DFT (r2SCAN) predicts that the O_i-C_Si associate in alpha-quartz silicon dioxide (most stable configuration of each charge state) (remark: not checked against measurements) has a V_rel (q = 0) of -5.0 Å3, a biaxial strain coefficient of the formation energy, (001) plane, tensile strain positive, charge state q = 0 of 39 meV/%, a lowest slope of formation energy vs. tensile strain among defect orientations, uniaxial stress along [100], charge 0 of -24 meV/% and a dE_f/dε for uniaxial stress ∥ [100] (ε > 0 in tension, q = 0, max. over orientations) of 53 meV/%.